| compound | symmetry | case | functional | strain energy [meV atom⁻¹] | direction-averaged in-plane stress σ<sub>ip</sub> (positive for tension) [GPa] |
|---|---|---|---|---|---|
| ordered Sc<sub>0.75</sub>Al<sub>0.25</sub>N | I4/mmm | ε<sub>biax</sub> = -0.5% in the (001) plane | MACE-MPA-0 (machine-learned potential) | 0.711 | -2.140 |
| NaCl-type SrTe | - | ε<sub>biax</sub> = +1.2% in the (111) plane | LDA | 1.436 | 0.710 |